First-principles data

ordered Hf₀.₂₅Ti₀.₇₅O₂ (Imm2)
functional: GFN1-xTB (tight binding)
energy relative to the ordered Cmmm structure: -3.240 meV atom⁻¹

Sn₃CO₈ (C2)
functional: HSE06@PBE
calculated minimum direct band gap: 3.549 eV

HfV₃O₈ (P2/m)
functional: DFT (PBEsol)
mass density: 6.137 g/cm3
mean nearest-neighbor separation: 1.917 Å
unit-cell edge length a: 4.588 Å
length of lattice vector b: 2.935 Å
lattice parameter c: 9.228 Å
angle between the a and c axes of the conventional cell: 90.28 deg

Ta₂WMoP₄ (P3m1)
functional: r2SCAN meta-GGA
formation energy: -0.76 eV atom⁻¹

PrCr₁₂C₆ (R3̄m)
functional: DFT (PBE)
atomic volume: 10.5 Å³/atom

ordered Sn₀.₅Ge₀.₅O₂ (Cmmm)
functional: MACE-MPA-0 (machine-learned potential)
remark: without LO-TO splitting
maximum zone-center phonon frequency (no LO-TO splitting): 733 cm^-1

Na₆VMn₂F₁₈ (P3̄m1)
functional: r2SCAN meta-GGA
magnetic moment: 0.26 μB per atom

SnCdSeTe (Pmn2₁), using the SnGeSeTe cell parameters
functional: DFT-LDA
density of states N(E) averaged over approximately E_F ± 0.2 eV: 0.088 states/eV per atom

ordered InAs₀.₆₂₅Sb₀.₃₇₅ (Pmm2), Pmm2 ordering, 38% unlike pairs
functional: PET-OMat-S (machine-learned potential)
formation energy: -0.17 eV atom⁻¹

ordered Mg₀.₅Zn₀.₅O (P3m1)
functional: r2SCAN meta-GGA
remark: doubtful: it includes the strain energy of another functional's geometry
energy per atom referenced to the Pc structure: 1.29 meV atom⁻¹

ZnN2H4Se (P21)
functional: DFT-LDA
calculated bandgap: 2.32 eV

ordered Si₁.₅Ge₀.₅C (P3m1)
functional: MACE-MPA-0 (machine-learned potential)
remark: without LO-TO splitting
maximum zone-center phonon frequency (no LO-TO splitting): 835 cm^-1

Ga5AlNAs5 (Pm)
functional: PET-OMat-S (machine-learned potential)
B_0: 69 GPa

RhIrAl₂ (P4/mmm)
functional: MACE-MPA-0 (machine-learned potential)
C44: 125.4 GPa
Poisson's ratio (Voigt–Reuss–Hill average): 0.297
speed of sound (longitudinal, polycrystalline): 5.922 km/s
polycrystalline transverse sound velocity: 3.181 km/s
Debye temperature Θ_D from the average sound velocity: 443.4 K

CrGaS₂Cl₂ (Pmm2), using the CrGaS₂Br₂ cell parameters
functional: rev-vdW-DF2
largest single-site spin moment (m_max): 2.861 Bohr magnetons

WPtTe₄ (Cm)
functional: DFT-LDA
remark: doubtful: it includes the strain energy of another functional's geometry
formation energy: -0.05 eV atom⁻¹

W2Se3Te (P3m1)
functional: PBE+D3(BJ)
calculated minimum direct band gap: 1.195 eV

CdZnSeTe (Pmm2)
functional: PBE0
calculated minimum direct band gap: 1.987 eV

Ta₃IrNi₂ (Pmma)
functional: DFT (PBE)
atomic volume: 15.0 Å³/atom

CdSiO₃ (R32)
functional: r2SCAN meta-GGA
directionally averaged hole effective mass (harmonic mean): 1.300 m_e

ZnSnO₃ (R3̄), using the ZnGeO₃ cell parameters
functional: DFT (PBEsol)
isotropic shear modulus μ (Hill approximation): 65.42 GPa
Hill-averaged Young's modulus: 183.4 GPa
C11: 447.6 GPa
C12: 318.9 GPa
C13: 248.8 GPa

K₂PtC₂ (P3̄m1), -1% isotropic strain within the (0001) plane
functional: DFT (PBE)
lattice strain perpendicular to the (0001) planes: 0.063 %

CsCl-type MgPd (Pm-3m), +3% uniaxial strain along [001], other dimensions held
functional: PET-MAD-S 1.6 (machine-learned potential)
lowest ω_opt(Γ) (< 0 if imaginary): 224.1 cm^-1

ordered Zr₀.₂₅Ti₀.₇₅N (Pm3̄m)
functional: GFN1-xTB (tight binding)
atomic volume: 9.4 Å³/atom

Li5TiP3 (C2/c)
functional: DFT-LDA
directionally averaged hole effective mass (harmonic mean): 0.949 m_e

PbSrZr₂O₆ (Amm2)
functional: DFT (PBE)
remark: doubtful
directionally averaged hole effective mass (harmonic mean): 1.579 m_e

InB₅P₆ (Cm)
functional: r2SCAN meta-GGA
density of states N(E) averaged over approximately E_F ± 0.4 eV: 0.088 states/eV per atom

FeSb (P6₃/mmc)
functional: DFT (PBE)
remark: not the ground state
atomic volume: 17.5 Å³/atom

Fe₃Co₆InAl₂ (Immm)
functional: DFT (PBEsol)
formation energy: -0.20 eV atom⁻¹

ordered Sn₀.₁₂₅Si₀.₃₇₅Ge₀.₅ (Amm2), +1.2% axial strain in the [010] direction
functional: GFN1-xTB (tight binding)
energy difference ΔE with respect to the unstrained lattice: 0.937 meV atom⁻¹
uniaxial tensile stress (negative in compression): 1.028 GPa

Al4TeSeS2 (P3m1)
functional: PBE+D3
average electron effective mass: 0.69 m_e

Cd₃SSe₂ (P3̄m1)
functional: MACE-MPA-0 (machine-learned potential)
atomic volume: 22.7 Å³/atom